(10-13)-oriented CoFe2 surface (space group #164) / DFT-r2SCAN / surface energy 2.7 J/m^2
(010)-oriented Cs2PtTe2 surface (space group #71) / r2SCAN+rVV10 / surface energy 0.4 J/m^2
(1-10)-oriented Ge3O16Ti3Zn4 surface (space group #1) / DFT-r2SCAN / surface energy 1.0 J/m^2
Pd4AgHg3 (space group P4/mmm), (100) surface / DFT-r2SCAN / surface energy 0.9 J/m^2
LiAgAl2S4 (space group I-4), (101) surface / DFT-r2SCAN / surface energy 0.6 J/m^2
(100)-oriented NSi surface (space group #61) / DFT-r2SCAN / surface energy 2.4 J/m^2
(111)-oriented LiNiTb4 surface (space group #216), non-spin-polarized / DFT-r2SCAN / surface energy 0.9 J/m^2
(001)-oriented AgBa2In3 surface (space group #8) / DFT-r2SCAN / surface energy 0.4 J/m^2
(100)-oriented AlO2Rb surface (space group #227) / DFT-r2SCAN / surface energy 1.2 J/m^2
(130)-oriented CuEr2KS4 surface (space group #63), terminated at a different atomic plane / DFT-r2SCAN / surface energy 0.7 J/m^2
Ni2In3 (space group P-3m1), (01-12) surface, no spin / DFT-r2SCAN / surface energy 1.2 J/m^2
(001)-oriented Ac5BaS3Sb2Te surface (space group #123) / r2SCAN+rVV10 / surface energy 0.6 J/m^2
(311)-oriented pyrochlore O3TaTl surface / DFT-r2SCAN (remark: may be polar) / surface energy 1.1 J/m^2
Cu2Ta4O11 (space group C2/c), (20-1) surface / r2SCAN+U / surface energy 1.3 J/m^2
(010)-oriented N5Sc4Zr surface (space group #71) / r2SCAN+rVV10 / surface energy 1.7 J/m^2
(20-21)-oriented C5GeSi4 surface (space group #186) / r2SCAN+rVV10 (remark: may be polar) / surface energy 2.9 J/m^2
La3YSi4O13 (space group P-1), (100) surface / DFT-r2SCAN / surface energy 0.8 J/m^2
(0001)-oriented MnO6Sb2 surface (space group #162) / DFT-r2SCAN (remark: may be polar) / surface energy 1.6 J/m^2
(112)-oriented Ga3W surface (space group #71) / DFT-r2SCAN / surface energy 0.5 J/m^2
(0001)-oriented skutterudite Co2Ge3S3 surface, non-spin-polarized / DFT-r2SCAN / surface energy 1.2 J/m^2
TaMo3N6 (space group P63/mcm), (0001) surface / DFT-r2SCAN / surface energy 1.4 J/m^2
TiReB3 (space group Cmcm), (111) surface / DFT-PBEsol / surface energy 2.7 J/m^2
(31-2)-oriented AlPt8 surface (space group #12) / DFT-r2SCAN / surface energy 1.7 J/m^2
Mn2In2O7 (space group Fd-3m), (111) surface / DFT-r2SCAN (remark: may be polar) / surface energy 1.5 J/m^2